Within VASP (PBE), Al10Ga26N36 doped with cadmium is found to have an energy of the defect level above the VB edge of 0.5102 eV, a log10 hole capture coefficient of -7.36 cm³/s, a peak temperature in the DLTS spectrum of 262 K and a radiative electron-capture coefficient C_n of 1.52 10⁻¹³ cm³/s.
Within DFT-r2SCAN, Sr2LuTaO6 in C2/m is found to have a static dielectric constant ε_0 of 30.
NaPTeO5 in P-1 was studied in DFT-r2SCAN, where its net magnetic moment μ equals 0.0 μB/atom.
ThUGaAl3 in R3m was studied in DFT-PBE, where its mean atomic volume equals 20 Å^3/atom.
Within DFT-r2SCAN, a HfV2Ga4(101) slab in I4/mmm is found to have a surface energy per unit area of 1.6 J/m2.
Zn-doped GaSb (10^18.8 cm⁻³) grown at 400 °C with an anion share of 0.6 was studied in our DFT code (r²SCAN) (remark: an upper limit), where its decimal logarithm of the compensation charge density in cm⁻³ equals 12.
a Mo5N6(10-12) slab in P63/mcm was studied in DFT-r2SCAN, where its surface energy per unit area equals 2.1 J/m2.
Within r²SCAN+rVV10, CdP2H6I2 in Cmc21 is found to have a D_calc of 3.23 g/cm³, a ΔE vs. competing phases of 11 meV per atom and a cohesive energy of 2.53 eV atom⁻¹.
The (101) facet of anatase (TiO2) was studied in DFT-r2SCAN, where its surface energy per unit area equals 0.7 J/m2. Experiment gives TiO2 (anatase, I41/amd) a mean surface energy of 0.7 J/m².
Within DFT-r2SCAN, SmZnPO in R-3m is found to have a D_calc of 6.32 g/cm³ and a ΔE vs. competing phases of -79 meV per atom.
Within VASP (PBEsol with hybrid band edges), ZnTe doped to 10^19.3 cm⁻³ with arsenic and grown at 1000 °C in 10^0 bar of hydrogen with the anion chemical potential a fraction 0.2 of the way from the anion-poor to the anion-rich limit is found to have a common logarithm of the number of holes per cubic centimeter of 19.27, an acceptor level above the valence band maximum of 0.0495 eV, a log10 dopant solubility [cm^-3] of 19.59 and a chemical potential excess over saturation of -0.144 eV.
Ba3Ag4S5 in R-3m was studied in r²SCAN+rVV10, where its ΔE_f equals -1.3 eV atom⁻¹.
Ga-doped Ge (10^20.03 cm⁻³) grown at 900 °C was studied in VASP (PBEsol), where its common logarithm of the number of holes per cubic centimeter equals 20.03, its log10 dopant solubility [cm^-3] equals 20.96 and its chemical potential excess over saturation equals -0.716 eV.
Within DFT-r2SCAN, YVSi in P4/nmm is found to have a D_calc of 4.89 g/cm³, a ΔE vs. competing phases of 42 meV per atom, a cohesive energy of 5.12 eV atom⁻¹ and a density of states at the Fermi energy of 0.41 per eV per atom.
BaLaSnS in Cmcm was studied in DFT-r2SCAN, where its D_calc equals 5.41 g/cm³, its ΔE vs. competing phases equals 21 meV per atom, its cohesive energy equals 4.70 eV atom⁻¹ and its density of states at the Fermi energy equals 0.61 per eV per atom.
Within r²SCAN+rVV10, a Ca5HO4(310) slab in I4/m is found to have a work function φ of 3.5 eV.
Within r²SCAN+rVV10, the (110) surface of defect chalcopyrite HgGa2S4 in I-4 is found to have an ionisation potential from a semi-local functional of 7.53 eV and a semi-local DFT electron affinity (EA) of 5.47 eV.
Within B3LYP-D3(BJ) saddle energies with OrbMol vibrations in transition-state theory and a hole-coating simulation, BCl3 reacting at 200°C is found to have a log₁₀ of the exposure needed for conformal coating of the hole (Pa·s) of 1.48.
EuCuSeF in P4/nmm was studied in r²SCAN, with faces that a learned potential relaxed and DFT didn't, where its 5 nm particle formation energy from slabs optimized with a machine learning potential rather than DFT equals -2.108 eV atom⁻¹.
Within VASP (PBEsol with hybrid band edges), Na-doped SnSe (10^19.77 cm⁻³) grown at 520 °C with an anion share of 1 is found to have a common logarithm of the number of holes per cubic centimeter of 19.78, a decimal logarithm of the compensation charge density in cm⁻³ of 15.35 and a chemical potential excess over saturation of -0.123 eV.
Within HSE06 with charged-cell correction, the 4H polytype of SiC containing 10^18.85 Al dopant atoms/cm³ after growth at 1900 °C in a 10^−1 bar hydrogen ambient with anion share 1 (remark: hydrogen from H2 or its compound with the anion, whichever gives it the lower chemical potential) is found to have an acceptor level above the valence band maximum of 0.213 eV.
Heusler Cu2ZrAl (compare: elements) was studied in RPBE, where its RPBE band gap equals 0.00 eV.
Within our DFT code (PBEsol), TiN: the TiN(001) surface with 1 O and 2 H added, and 1 Ti removed, structure 0c7be3 is found to have an energy relative to the initial configuration of -0.95 eV.
Within Quantum ESPRESSO (PBE, equivalent core), H2N–Si(NH)–Si–NH2 dimers at +1% strain is found to have a Si(2p) core-electron binding energy shift at the left atom of 0.80 eV and a Si 2p chemical shift for the right-hand atom of 0.48 eV.
Within r²SCAN+rVV10, PbHfF8 in P4/mmm is found to have a net magnetic moment μ of 0.0 μB/atom.
Within DFT-HSE06, PbCuI3 in P63mc is found to have a theoretical band-gap energy of 2.1 eV.
YTiSi in P4/nmm was studied in DFT-PBE, where its mean atomic volume equals 21 Å^3/atom.
Ge-doped GaAs (1.5×10¹⁴ cm⁻³) under +0.4% strain was studied in effective-mass theory with HSE06 parameters and dopant level (remark: the next with an even envelope), where its energy difference between the ground state and the next level equals 17.2 meV.
beta-PbO2 in P42/mnm was studied in DFT-r2SCAN, where its D_calc equals 9.39 g/cm³, its cohesive energy equals 3.80 eV atom⁻¹ and its density of states at the Fermi energy equals 0.043 per eV per atom. When it is measured, the density is 9.37 g/cm³ (tetragonal) and the cohesive energy is 232.3 kcal/mol (rutile).
K3Bi4Te8 in P-3m1 (compare: mixture) was studied in PBE against the same mixture, where its ΔE_PBE vs. competing-phase mixture equals 44 meV per atom.
RhAuZn2 in Fm-3m was studied in DFT-r2SCAN, where its D_calc equals 12.53 g/cm³, its ΔE vs. competing phases equals 61 meV per atom, its cohesive energy equals 3.30 eV atom⁻¹ and its density of states at the Fermi energy equals 0.53 per eV per atom.
Within r²SCAN+rVV10, SrAlSiH in P3m1 is found to have a D_calc of 3.15 g/cm³, a ΔE vs. competing phases of -57 meV per atom and a cohesive energy of 3.75 eV atom⁻¹.